Within r2SCAN+rVV10, Bi5SbY6 (#12) is found to have a resistivity times mean free path along worst axis of 75.3 ×10⁻¹⁶ Ω m².
Within r2SCAN, GaPd8 (#139) is found to have a mean interband ε2 from 800 to 2500 nm of 42.
Ca3Ga3Ge2 (#63) was studied in r2SCAN, where its nearest neighbours (Ga–Ga) equals 2.37 Å, its nearest neighbours (Ga–Ge) equals 2.46 Å, its nearest neighbours (Ca–Ga) equals 3.04 Å and its nearest neighbours (Ca–Ge) equals 3.09 Å.
Within r2SCAN+rVV10, C24H40N2O12 (P-1) is found to have an electron density of states mass of 12 m_e, an effective density of conduction states at 300 K of 1e+21 per cm³, a distance to the next conduction band of 1.56 eV, a hole mass of 6.0 m_e, a hole density of states mass of 8.5 m_e and an effective density of valence states at 300 K of 6.2e+20 per cm³.